Within r2SCAN+rVV10, the reaction Ge-Se + HF → Ge-F + H-Se of one molecule with one Ge-Se bond in a-GeSe2 (one bond selected for low E_TS, r = 2.56 Å, CN(attacked Ge) = 2 Se, CN(leaving Se) = 2 Ge, θ(Ge–Se–Ge) = 111°) (remark: a learned potential made the glass) is found to have a zero-point correction to the energy of the molecule beside the bond before it reacts (relative to the free gas and the empty glass) of 0.05 eV and a zero-point correction to the reaction energy (from the free gas and the empty glass) of -0.01 eV.

The reaction P=O + H2 → P(H)-OH of one molecule with one P=O bond in glassy phosphosilicate network of composition Si32P4O74 with 0.125 P atoms per Si (one typical 1.45 Å bond, attacked P center with r_P–O = 1.45/1.57/1.57/1.58 Å, O of P=O coordinated by 1 P) was studied in r2SCAN+rVV10 (remark: the glass is a bond-switching model), where its zero-point correction to the energy of the molecule beside the bond before it reacts (relative to the free gas and the empty glass) equals 0.03 eV, its zero-point correction to the transition-state energy (relative to the free gas and the empty glass) equals 0.12 eV and its zero-point correction to the reaction energy (from the free gas and the empty glass) equals 0.32 eV.

The reaction Ti-O + CH3OH → Ti-OCH3 + H-O of one molecule with one Ti-O bond in a-TiO2 (single site chosen for a low-energy product: bond length 1.93 Å, Ti under attack with 5 O neighbors, departing O with 2 Ti neighbors and a bond angle of 155°) was studied in r2SCAN+rVV10 (remark: a learned potential made the glass; other bonds change too; includes a lasting rearrangement of the glass), where its zero-point correction to the energy of the molecule beside the bond before it reacts (relative to the free gas and the empty glass) equals 0.12 eV.

Within r2SCAN+rVV10, the reaction Se-Se + HCl → Se-Cl + H-Se of one molecule with one Se-Se bond in amorphous As2Se3 (at one 2.36 Å bond picked for a low transition state, with the attacked Se bonded to 1 Se and 1 As, and the leaving Se to 1 Se and 1 As at an angle of 99° to the bond) (remark: a learned potential made the glass) is found to have a zero-point correction to the energy of the molecule beside the bond before it reacts (relative to the free gas and the empty glass) of 0.03 eV and a zero-point correction to the reaction energy (from the free gas and the empty glass) of 0.04 eV.

The reaction Si-OH + H2S → Si-SH + H2O of one molecule with one Si-OH bond in amorphous SiO2 with one OH group per six Si atoms (Si36O75H6 model) (single site chosen for a low-energy product: bond length 1.62 Å, Si under attack bound to 4 O, departing O bound to 1 H and 1 Si with a bond angle of 118°) was studied in r2SCAN+rVV10 (remark: the glass is a bond-switching model), where its zero-point correction to the energy of the molecule beside the bond before it reacts (relative to the free gas and the empty glass) equals 0.05 eV, its zero-point correction to the transition-state energy (relative to the free gas and the empty glass) equals 0.04 eV and its zero-point correction to the reaction energy (from the free gas and the empty glass, with the by-product removed to the gas) equals 0.04 eV.

Within r2SCAN+rVV10, the reaction Ti-O + H2 → Ti-H + H-O of one molecule with one Ti-O bond in a-SrTiO3 (single site picked for low TS energy, d(Ti–O) = 1.79 Å, attacked Ti coordination 5 O, leaving O coordination 1 Ti + 3 Sr, angles to the bond at that O = 108°, 119°, 131°) (remark: a learned potential made the glass; other bonds change too) is found to have a zero-point correction to the energy of the molecule beside the bond before it reacts (relative to the free gas and the empty glass) of 0.19 eV.

The reaction Ta-O + CH3OH → Ta-OCH3 + H-O of one molecule with one Ta-O bond in a-Ta2O5 (at one Ta–O–Ta bridge of 171° chosen for a low-energy transition state and product, scissile bond 1.97 Å, 6 O around the attacked Ta, 2 Ta around the leaving O) was studied in r2SCAN+rVV10 (remark: a learned potential made the glass; other bonds change too), where its zero-point correction to the energy of the molecule beside the bond before it reacts (relative to the free gas and the empty glass) equals 0.14 eV.

Within r2SCAN+rVV10, the reaction Si-H + HBr → Si-Br + H2 of one molecule with one Si-H bond in Si-rich hydrogenated amorphous silicon nitride (a-SiN:H, 13 at.% H, Si52N56H16 supercell) (a single 1.49 Å bond taken as typical, Si under attack has 2 Si–H and 2 Si–N bonds, leaving H is bonded to 1 Si) (remark: the glass is a bond-switching model) is found to have a zero-point correction to the energy of the molecule beside the bond before it reacts (relative to the free gas and the empty glass) of 0.07 eV, a zero-point correction to the transition-state energy (relative to the free gas and the empty glass) of 0.02 eV and a zero-point correction to the reaction energy (from the free gas and the empty glass, with the by-product removed to the gas) of -0.09 eV.

Within r2SCAN+rVV10, the reaction Zn-O + H2S → Zn-SH + H-O of one molecule with one Zn-O bond in amorphous InGaZnO4 (at one 1.97 Å bond picked for a low transition state and for a low product, with the attacked Zn bonded to 4 O, and the leaving O to 2 Zn and 2 In at angles of 84°, 113° and 166° to the bond) (remark: a learned potential made the glass; other bonds change too) is found to have a zero-point correction to the energy of the molecule beside the bond before it reacts (relative to the free gas and the empty glass) of 0.12 eV.

The reaction Si-O + NH3 → Si-NH2 + H-O of one molecule with one Si-O bond in a-Hf2Si2O5N2 (for a typical Si–O bond of 1.65 Å, with 2 O and 2 N neighbors on the attacked Si and 1 Si and 2 Hf on the leaving O, whose other bonds make angles of 85° and 133° with this bond) was studied in r2SCAN+rVV10 (remark: a learned potential made the glass; other bonds change too; includes a lasting rearrangement of the glass), where its zero-point correction to the energy of the molecule beside the bond before it reacts (relative to the free gas and the empty glass) equals 0.18 eV and its zero-point correction to the reaction energy (from the free gas and the empty glass) equals 0.15 eV.

The reaction Al-N + NH3 → Al-NH2 + H-N of one molecule with one Al-N bond in a-Al3O3N (for a single site chosen for its low-energy transition state, bond length 2.04 Å, the Al under attack bound to 1 O and 3 N and the departing N to 4 Al, Al–N–Al angles to the bond 107°, 110° and 112°) was studied in r2SCAN+rVV10 (remark: a learned potential made the glass; other bonds change too), where its zero-point correction to the energy of the molecule beside the bond before it reacts (relative to the free gas and the empty glass) equals 0.19 eV, its zero-point correction to the transition-state energy (relative to the free gas and the empty glass) equals 0.03 eV and its zero-point correction to the reaction energy (from the free gas and the empty glass) equals 0.19 eV.

The reaction Si-O + H2 → Si-H + H-O of one molecule with one Si-O bond in a-Zn2SiO4 (for one 1.6 Å Si–O bond chosen for a low-energy transition state, attacked Si bonded to 4 O, leaving O bonded to 1 Si and 1 Zn with a bond angle of 109°) was studied in r2SCAN+rVV10 (remark: a learned potential made the glass), where its zero-point correction to the energy of the molecule beside the bond before it reacts (relative to the free gas and the empty glass) equals 0.17 eV.